Simulation summary

compound	symmetry	case	functional	remark	electron affinity [eV]	expt.
SbAsO3	-	sheet	PBEsol	-	2.07	-
SnGe₂Se₂Te(110)	Cmc2₁, orthorhombic	5.7 Å slab	HSEsol	-	3.43	-
AcGaF6	R-3m	(11-20) surface, 10.7 Å film	GAM	-	2.75	-
RbCaF₃(100)	P4/mbm, tetragonal	12.5 Å slab	HISS	-	1.09	-
CaCdPH(11-20)	P6₃mc, hexagonal	10.5 Å slab	r2SCAN	-	2.80	-
Ag2Cr2TiSe6	P-31m	(10-11) surface, 8.3 Å film	PBEsol	-	4.98	-
InP	P42/mnm	(001) surface, 6.2 Å film	vdW-DF3-opt2	-	4.94	InP (cubic, F-43m): electron affinity 4.4 eV
RbCuO₂(100)	Cmcm, orthorhombic	4.9 Å slab	HSE06	-	1.11	-
AlCl₃	R-3, rhombohedral	free-standing 2D crystal, number of layers: 2	rVV10	-	2.78	-
Hf3TiS2Se6	C2/m	sheet, 2 layers	optPBE-vdW	-	5.50	-
ZrSnS₄	C2/m, monoclinic	free-standing 2D crystal, number of layers: 2	rev-vdW-DF2	-	5.55	-
RbMnVCl₆(11-20)	P312, trigonal	9.5 Å slab	PBEsol	doubtful: the cells may differ in a second way, such as a distortion that only some of them made, so their differences needn't come from the stated change	5.39	-
BeCdHgTe₃(010)	Cm, monoclinic	6.5 Å slab	PBEsol	-	3.76	-
Mg₂C₃(100)	C2/m, monoclinic	9.3 Å slab	N12-SX	-	2.63	-
AlSCl	P3m1, trigonal	free-standing 2D crystal, number of layers: 3	r²SCAN+D3(BJ)	doubtful	7.12	-
Cs2CaCdI6	P-3m1	(10-10) surface, 14.3 Å film	LDA	-	3.31	-
Pb₃S₂I₂	-	(110)-oriented slab, ~12 Å thick, indexed on the ordered crystal's axes, outermost Pb replaced by Sn	SCAN+rVV10	-	3.76	-
YInI6	-	neutral Y-on-In antisite in a sheet, 32-atom cell	PBEsol	-	4.58	-
ZnV₂O₆(110)	Amm2, orthorhombic	3.7 Å slab	OFR2	-	4.76	-
ordered Hf₀.₅Zr₀.₅S₂	C2/c, monoclinic	free-standing 2D crystal, 1 ML	rVV10	-	5.32	-
Sb₆S₂Se₂Te₅	C2/m, monoclinic	free-standing 2D crystal, number of layers: 2	HISS	doubtful: this k-mesh is coarse for a metal	4.41	-
Sn₂Ge₃SeTe₄(11-20)	R3m, rhombohedral	6.5 Å slab	HSE06	doubtful: the cell's symmetry or starting geometry may have kept it from a lower structure	4.12	-
Li2TeS3	P21/c	(001) surface, 7.7 Å film	HSE06	-	4.22	-
Ba₄P₂O(110)	Cmce, orthorhombic	9.7 Å slab	HISS+SOC	-	1.29	-